First-principles data

With the RPA on a reaction (on r²SCAN's orbitals), we obtain for Cs2SnI4 (space group Cmce) (reaction: release_I) an energy to liberate solid I (RPA) of 0.80 eV per I atom.